Computed values

EAM (force field) predicts that hexagonal Ni₅Mo (space group No. 189) has a lowest zone-centre optic mode frequency (negative when imaginary) of 113.0 cm-1.

DFT-PBEsol predicts that orthorhombic CuRhRuNb (space group No. 47) has a lowest zone-centre optic mode frequency (negative when imaginary) of 141.2 cm-1, an EPC constant λ of 0.414 and a 300 K electron mean free path of 4.385 nm.

r2SCAN+D3(BJ) gives monoclinic SnHf₂S₄TeSe (space group No. 8) (+1.12% shear strain between [100] and [010]) a lowest zone-centre optic mode frequency (negative when imaginary) of 45.52 cm-1.

hybrid DFT (HSE06) gives LaTiAu2Zn (space group I-4m2) a lowest zone-centre optic mode frequency (negative when imaginary) of 79.43 cm-1.